- orthorhombic ZrPtPdZn (No. 44): HSE06 (remark: without LO-TO splitting) highest-frequency Γ mode without LO–TO splitting 188 cm-1
- trigonal Sr3Ti2SnO9 (No. 164), ε = -3.6% along [11-20], all other strain components zero: PBEsol (remark: without LO-TO splitting) highest-frequency Γ mode without LO–TO splitting 874 cm-1
- Hf2SnSSe5 (Cm), +3% uniaxial strain along [010]: vdW-DF2 (remark: without LO-TO splitting) highest-frequency Γ mode without LO–TO splitting 278 cm-1
- monoclinic Ba5SrO2Se4 (No. 12): HSE06 (remark: without LO-TO splitting) highest-frequency Γ mode without LO–TO splitting 294 cm-1
- tetragonal K2MgCdP2 (No. 115): PET-OMAD-S (machine-learned potential) (remark: without LO-TO splitting) highest-frequency Γ mode without LO–TO splitting 295 cm-1
- trigonal Nb2C (No. 164), biaxial ε_∥ = +1.6%, (10-10) plane: r2SCAN (remark: without LO-TO splitting) highest-frequency Γ mode without LO–TO splitting 625 cm-1
- Sc2PO (R-3m): HSE06 (remark: without LO-TO splitting) highest-frequency Γ mode without LO–TO splitting 425 cm-1
- tetragonal Al4Sn (No. 87): HSE06 (remark: without LO-TO splitting) highest-frequency Γ mode without LO–TO splitting 261 cm-1
- tetragonal BaPtGe3 (No. 107): HSE06 (remark: without LO-TO splitting) highest-frequency Γ mode without LO–TO splitting 204 cm-1
- orthorhombic Fr2CuAgTiTe4 (No. 21): r2SCAN (remark: without LO-TO splitting) highest-frequency Γ mode without LO–TO splitting 283 cm-1
- tetragonal Ag2CdGeS4 (No. 82), biaxial ε_∥ = +0.75%, (001) plane: MACE-MPA-0 (machine-learned potential) (remark: without LO-TO splitting) highest-frequency Γ mode without LO–TO splitting 330 cm-1
- monoclinic La2Ag2O5 (No. 12), 2 GPa: PBEsol (remark: without LO-TO splitting) highest-frequency Γ mode without LO–TO splitting 570 cm-1